DFT results

Calculations on WF$_{6}$ on a free-standing MoS$_{2}$ monolayer (adsorbed as the whole molecule, 0.72 per square nanometre) with r2SCAN+rVV10 yield a Bader charge on the adsorbate (net, positive for electron loss) of -0.04 e and a VL shift upon adsorption of -0.01 eV.